First-principles data

When an α-In2Se3-type monolayer of Ga2SSe2 (S-Ga-Se-Ga-Se from the bottom) (the polar form is the one with its fourfold metal below, uniform polarization reversal at fixed lattice, at the transition state) is calculated with r²SCAN+rVV10 (remark: not checked against measurements), the shortest Ga-S distance (Ga with 6 neighbors) is 2.35 Å, the longest Ga-S distance (Ga with 6 neighbors) is 2.41 Å, the shortest Ga-Se distance (Ga with 6 neighbors) is 2.39 Å, the longest Ga-Se distance (Ga with 6 neighbors) is 3.20 Å, the shortest Ga-Se distance (Ga with 4 neighbors) is 2.31 Å and the longest Ga-Se distance (Ga with 4 neighbors) is 2.45 Å.